Computed values

Formula, Space group, System, Method, ΔE vs. the undeformed cell [meV atom⁻¹], "Average in-plane normal stress (+ tensile, − compressive) [GPa]"
Ge7Si, P3m1, +2% biaxial strain in the (0001) plane, PBEsol, 8.889, 3.001
Hg₂STe, "P3m1, trigonal", ε_biax = +0.5% in the (0001) plane, Stillinger-Weber (force field), 0.307, 0.354